DFT results

## gas-phase EI fragmentation pathway ScOF + e⁻ → ScF + O⁺ + 2e⁻
r²SCAN-D4//ωB97X-D3(BJ) results
remark: not checked against measurements
thermochemical threshold at 0 K: 20.63 eV

## gas-phase dissociative electron attachment e⁻ + Si(iBu)Cl3 → Si(iBu)Cl2 + Cl⁻
PBE0-D3(BJ)//ωB97X-D3(BJ) results
remark: not checked against measurements
thermochemical threshold at 0 K: 1.13 eV

## gas-phase ion-pair formation e⁻ + PH2(OSiMe3) → PH2⁻ + OSiMe3⁺ (rearranged) + e⁻
B2GP-PLYP-D3(BJ)//ωB97X-D3(BJ) results
remark: not checked against measurements
thermochemical threshold at 0 K: 8.76 eV

## gas-phase dissociative ionization e⁻ + Me-amd → CH3NC(CH3)N⁺ (rearranged) + CH3 + 2 e⁻, parent molecule: the neutral radical of the N,N'-dimethylacetamidinato ligand
B2GP-PLYP-D3(BJ)//ωB97X-D3(BJ) results
remark: not checked against measurements
thermochemical threshold at 0 K: 9.60 eV

## the gas-phase dissociative electron attachment e⁻ + AsH2Me → AsH2⁻ + CH3
CCSD(T)//ωB97X-D3(BJ) results
remark: not checked against measurements
thermochemical threshold at 0 K: 1.40 eV

## reaction CoFCl$_{2}$(g) + e⁻ → CoFCl(g) + Cl⁻(g)
r²SCAN-D4//ωB97X-D3(BJ) results
remark: not checked against measurements
thermochemical threshold at 0 K: -0.81 eV

## gas-phase dissociative ionization e⁻ + SnF(dmamp) → Sn(dmamp) + F⁺ + 2 e⁻, dmamp: 1-dimethylamino-2-methyl-2-propoxo
PBE0-D3(BJ)//ωB97X-D3(BJ) results
remark: not checked against measurements
thermochemical threshold at 0 K: 22.75 eV

## gas-phase dissociative ionization e⁻ + AlMeBr2 → AlMeBr⁺ + Br + 2 e⁻
CCSD(T)//ωB97X-D3(BJ) results
remark: not checked against measurements
thermochemical threshold at 0 K: 11.23 eV

## gas-phase dissociative ionization e⁻ + Si(NEt2)(OMe)3 → Si(NEt2)(OMe)2 + OCH3⁺ (rearranged) + 2 e⁻
B2GP-PLYP-D3(BJ)//ωB97X-D3(BJ) results
remark: not checked against measurements
thermochemical threshold at 0 K: 12.42 eV

## gas-phase dissociative ionization e⁻ + Mo(NtBu)2(NH2)2 → Mo(NtBu)2(NH2)⁺ + NH2 + 2 e⁻
r²SCAN-D4//ωB97X-D3(BJ) results
remark: not checked against measurements
thermochemical threshold at 0 K: 10.03 eV

## the gas-phase ion-pair formation e⁻ + TeH(OMe) → Te(OMe)⁺ + H⁻ + e⁻
PBE0-D3(BJ)//ωB97X-D3(BJ) results
remark: not checked against measurements
thermochemical threshold at 0 K: 10.25 eV

## gas-phase dissociative ionization e⁻ + SiMe2(SiMe3) → SiMe2⁺ + SiMe3 + 2 e⁻
r²SCAN-D4//ωB97X-D3(BJ) results
remark: not checked against measurements
thermochemical threshold at 0 K: 9.99 eV

## gas-phase dissociative ionization e⁻ + AsH2(SMe) → AsH2⁺ + SMe + 2 e⁻
ωB97M-V//ωB97X-D3(BJ) results
remark: not checked against measurements
thermochemical threshold at 0 K: 11.73 eV

## reaction GaCl(OH)(g) + e⁻ → GaCl⁺(g) + OH⁻(g) + e⁻
PBE0-D3(BJ)//ωB97X-D3(BJ) results
remark: not checked against measurements
thermochemical threshold at 0 K: 10.28 eV

## the gas-phase dissociative electron attachment e⁻ + SiOClBr → SiClBr⁻ + O
r²SCAN-D4//ωB97X-D3(BJ) results
remark: not checked against measurements
thermochemical threshold at 0 K: 4.14 eV

## dissociative electron ionisation of an isolated Os(OH)$_{4}$ molecule into Os(OH)$_{3}$⁺, neutral OH and 2 outgoing electrons
r²SCAN-D4//ωB97X-D3(BJ) results
remark: not checked against measurements; a ground state's spin is unsure
thermochemical threshold at 0 K: 10.94 eV

## gas-phase ion-pair formation e⁻ + Nb(NtBu)F → NbF⁻ + NtBu⁺ (rearranged) + e⁻
B2GP-PLYP-D3(BJ)//ωB97X-D3(BJ) results
remark: not checked against measurements; a ground state's spin is unsure
thermochemical threshold at 0 K: 10.88 eV

## gas-phase dissociative ionization e⁻ + GeMe3(NH2) → GeMe2(NH2)⁺ + CH3 + 2 e⁻
PBE0-D3(BJ)//ωB97X-D3(BJ) results
remark: not checked against measurements
thermochemical threshold at 0 K: 9.17 eV

## the gas-phase dissociative electron attachment e⁻ + AsMe3 → AsMe2⁻ + CH3
r²SCAN-D4//ωB97X-D3(BJ) results
remark: not checked against measurements
thermochemical threshold at 0 K: 1.95 eV

## gas-phase dissociative ionization e⁻ + SiF(OMe)2 → Si(OMe)2 + F⁺ + 2 e⁻
CCSD(T)//ωB97X-D3(BJ) results
remark: not checked against measurements
thermochemical threshold at 0 K: 21.84 eV

## gas-phase ion-pair formation e⁻ + SnH3(OMe) → SnH2(OMe)⁺ + H⁻ + e⁻
CCSD(T)//ωB97X-D3(BJ) results
remark: not checked against measurements
thermochemical threshold at 0 K: 9.73 eV

## the gas-phase dissociative electron attachment e⁻ + Nb(NMe2) → Nb⁻ + NMe2
PBE0-D3(BJ)//ωB97X-D3(BJ) results
remark: not checked against measurements; an atom's spin-orbit lowering may be too small
thermochemical threshold at 0 K: 2.88 eV

## the gas-phase dissociative electron attachment e⁻ + SbHMe2 → SbMe2⁻ + H
PBE0-D3(BJ)//ωB97X-D3(BJ) results
remark: not checked against measurements
thermochemical threshold at 0 K: 1.93 eV

## the gas-phase ion-pair formation e⁻ + GeF2Cl2 → GeF2Cl⁺ + Cl⁻ + e⁻
r²SCAN-D4//ωB97X-D3(BJ) results
remark: not checked against measurements
thermochemical threshold at 0 K: 9.80 eV

## I⁺ + Lu + 2e⁻ channel in the electron ionization of gas-phase LuI
PBE0-D3(BJ)//ωB97X-D3(BJ) results
remark: not checked against measurements; includes a large, rough spin-orbit shift; an atom's spin-orbit lowering may be too small
thermochemical threshold at 0 K: 14.31 eV

## the gas-phase ion-pair formation e⁻ + InMe(NiPr2) → InMe⁻ + NiPr2⁺ (rearranged) + e⁻
ωB97M-V//ωB97X-D3(BJ) results
remark: not checked against measurements
thermochemical threshold at 0 K: 6.03 eV

## EI fragmentation Nb(NH$_{2}$)$_{3}$ + e⁻ → [NH$_{2}$]⁺ + Nb(NH$_{2}$)$_{2}$ + 2e⁻ (gas phase)
CCSD(T)//ωB97X-D3(BJ) results
remark: not checked against measurements
thermochemical threshold at 0 K: 15.06 eV

## gas-phase DI channel e⁻ + SnOI → 2e⁻ + SnI⁺ + O
CCSD(T)//ωB97X-D3(BJ) results
remark: not checked against measurements
thermochemical threshold at 0 K: 10.30 eV

## the gas-phase dissociative ionization e⁻ + C2HF5 → CHF2CF2⁺ + F + 2 e⁻, parent molecule: pentafluoroethane
CCSD(T)//ωB97X-D3(BJ) results
thermochemical threshold at 0 K: 14.30 eV

## the gas-phase ion-pair formation e⁻ + AsFCl2 → AsCl2⁺ + F⁻ + e⁻
B2GP-PLYP-D3(BJ)//ωB97X-D3(BJ) results
remark: not checked against measurements
thermochemical threshold at 0 K: 9.73 eV

## the gas-phase ion-pair formation e⁻ + GeMe3Br → GeMe2Br⁺ + CH3⁻ + e⁻
CCSD(T)//ωB97X-D3(BJ) results
remark: not checked against measurements
thermochemical threshold at 0 K: 10.26 eV

## gas-phase DI channel e⁻ + LaCl$_{2}$(SH) → 2e⁻ + LaCl(SH)⁺ + Cl
r²SCAN-D4//ωB97X-D3(BJ) results
remark: not checked against measurements
thermochemical threshold at 0 K: 11.04 eV